| crystal | space group | case | method | remark | result |
|---|---|---|---|---|---|
| Mg<sub>3</sub>ZnSn<sub>2</sub>O<sub>8</sub> | No. 44 | point defect Vac<sub>Mg</sub><sup>×</sup> (6-fold site), calculated in a cell of 28 atoms | r2SCAN | - | average outward relaxation of the first-neighbor shell around the defect 0.197 Å; largest atomic shift in the host crystal 0.300 Å |
| Hg<sub>2</sub>Zn<sub>4</sub>STe<sub>5</sub> | No. 8 | point defect Hg<sub>Zn</sub><sup>×</sup> (site 4 of 4), calculated in a cell of 36 atoms | r2SCAN | doubtful: the result may have an error that comes from the set-up or the analysis | average outward relaxation of the first-neighbor shell around the defect 0.162 Å |
| Mg<sub>4</sub>Zn<sub>4</sub>S<sub>5</sub>Te<sub>3</sub> | No. 156 | point defect Zn<sub>Te</sub><sup>×</sup> (site 2 of 3), calculated in a cell of 64 atoms | HSE06 | - | average outward relaxation of the first-neighbor shell around the defect -0.042 Å; largest atomic shift in the host crystal 0.206 Å |
| Sr<sub>3</sub>TaTi<sub>2</sub>O<sub>9</sub> | No. 164 | point defect Vac<sub>Sr</sub><sup>×</sup> (site 2 of 2), calculated in a cell of 30 atoms | r2SCAN | - | average outward relaxation of the first-neighbor shell around the defect 0.039 Å; largest atomic shift in the host crystal 0.158 Å |
| MgMoF<sub>6</sub> | No. 148 | point defect Mg<sub>Mo</sub><sup>×</sup>, calculated in a cell of 32 atoms | PBEsol | - | average outward relaxation of the first-neighbor shell around the defect 0.107 Å; largest atomic shift in the host crystal 0.174 Å |
| Mg3AgIn12 | P4/mmm | neutral Ag-on-Mg antisite (site 2 of 2), 32-atom cell | r2SCAN | - | average outward relaxation of the first-neighbor shell around the defect -0.025 Å; largest atomic shift in the host crystal 0.042 Å |
| HfZr4C4 | I4/m | neutral C vacancy, 36-atom cell | r2SCAN | - | average outward relaxation of the first-neighbor shell around the defect 0.086 Å; largest atomic shift in the host crystal 0.094 Å |
| CoPt<sub>4</sub>Ni<sub>3</sub> | No. 12 | point defect Vac<sub>Ni</sub><sup>×</sup> (next to 2 Co, 4 Ni and 6 Pt), calculated in a cell of 24 atoms | r2SCAN | - | average outward relaxation of the first-neighbor shell around the defect -0.009 Å; largest atomic shift in the host crystal 0.068 Å |
| SnPtGe | No. 216 | point defect Vac<sub>Sn</sub><sup>×</sup>, calculated in a cell of 24 atoms | r2SCAN | - | average outward relaxation of the first-neighbor shell around the defect 0.016 Å; largest atomic shift in the host crystal 0.166 Å |
| Ti<sub>2</sub>NbMoSe<sub>8</sub> | No. 8 | point defect Vac<sub>Se</sub><sup>×</sup> (site 6 of 8), calculated in a cell of 24 atoms | r2SCAN+rVV10 | doubtful | average outward relaxation of the first-neighbor shell around the defect 0.248 Å; largest atomic shift in the host crystal 0.616 Å |
| AgCu2Al5 | Cm | neutral Al vacancy (next to 8 Al and 5 Cu), 24-atom cell | r2SCAN | - | average outward relaxation of the first-neighbor shell around the defect -0.034 Å; largest atomic shift in the host crystal 0.126 Å |
| Nb<sub>2</sub>Sn<sub>2</sub>S<sub>7</sub>Se | No. 156 | point defect Vac<sub>S</sub><sup>×</sup> (site 6 of 7), calculated in a cell of 36 atoms | r2SCAN+D3(BJ) | - | average outward relaxation of the first-neighbor shell around the defect 0.375 Å; largest atomic shift in the host crystal 0.412 Å |